DFT results

* bare TiN(100) surface, surface Ti atom (bonded to 5 N, and to O of the adsorbate; 0.1 Å below the adsorbate-free surface's top heavy atom; one of 2 alike) beside intact adsorbed RuCpEt(CO)2, surface coverage 0.86 nm⁻²: r²SCAN ΔSCF on r²SCAN+rVV10 geometries (remark: its lab check passed, but had no case like this) core-level Ti 2p3/2 binding-energy shift (relative to the substrate's own line) 0.24 eV, initial-state part of the Ti 2p3/2 shift (relative to the substrate's own line) 0.35 eV, final-state (screening) part of the Ti 2p3/2 shift (relative to the substrate's own line) -0.11 eV